First-principles data

We ran r2SCAN meta-GGA on the dilute limit of Sc doping in hexagonal niobium disilicide and found that its heat of solution of scandium on the niobium sublattice is -0.98 eV, its solution energy of Sc on the Nb site at saturation is 0.76 eV, its Sc_Nb defect relaxation volume ΔV_rel is 4.0 Å^3 and its solute–vacancy binding energy of Sc substituting for Nb is 0.18 eV.